Simulation summary

Task: estimate the HSE06 result for MnCo2Ga3 in P4/mmm (-3.6% biaxial strain in the (110) plane) (remark: doubtful: the cell isn't fully relaxed).
Answer: net magnetization 0.89 Bohr magnetons per atom

Task: estimate the PBEsol+SOC result for Ca2VO4 in Fd-3m.
Answer: net magnetization 0.14 Bohr magnetons per atom

Task: estimate the MS0 result for TbAgTe2 in P-42_1m, No. 113.
Answer: net magnetization 0.00 Bohr magnetons per atom

Q: What does PBEsol give for VS2 in Pa-3 (on the lattice of MnS2)?
A: The net magnetization is 0.45 Bohr magnetons per atom.

Q: What does HSE06 give for paramontroseite VO2 ((010) in-plane biaxial strain of +1.2%)?
A: The net magnetization is 0.33 Bohr magnetons per atom.

Task: estimate the LDA result for TiCu in Pmma, No. 51.
Answer: net magnetization 0.01 Bohr magnetons per atom

Task: estimate the rVV10+SOC result for TiCo2Al2 in I4/mmm.
Answer: net magnetization 0.51 Bohr magnetons per atom

Q: What does HSE06 give for Sn2V2CGe3 in Pmm2, No. 25 (remark: doubtful: the cell isn't fully relaxed)?
A: The net magnetization is 0.45 Bohr magnetons per atom.

Q: What does PBEsol+SOC give for L10 IrMn (uniaxial [001] strain of +1.5%)?
A: The net magnetization is 0.00 Bohr magnetons per atom.

Q: What does PBEsol give for Gd3AlC in Pm-3m (-1.2% biaxial strain in the (001) plane)?
A: The net magnetization is 4.25 Bohr magnetons per atom.

Task: estimate the HSE06 result for MgCr2SnO6 in R3, No. 146 (lattice parameters set to MnCr2SnO6 values).
Answer: net magnetization 0.60 Bohr magnetons per atom

Q: What does PBEsol give for RbOsF6 in R-3m (on the lattice of CsOsF6)?
A: The net magnetization is 0.38 Bohr magnetons per atom.

Task: estimate the HSE06 result for Fe2CoPt6Ni3 in C2/m, No. 12.
Answer: net magnetization 1.27 Bohr magnetons per atom

Q: What does PBEsol give for MnC4 in Pnnm (on the lattice of MnB4)?
A: The net magnetization is 0.16 Bohr magnetons per atom.

Task: estimate the r2SCAN+rVV10 result for AlCo2Ni in P4/mmm, No. 123.
Answer: net magnetization 0.78 Bohr magnetons per atom

Task: estimate the PBEsol+SOC result for HfTiMoCo in P4mm, No. 99.
Answer: net magnetization 0.05 Bohr magnetons per atom